Computed values

Q: What does PBEsol give for Mg3S2Te in Immm?
A: The lowest optical-branch frequency at the BZ center (negative for an imaginary mode) is 74.82 cm^-1.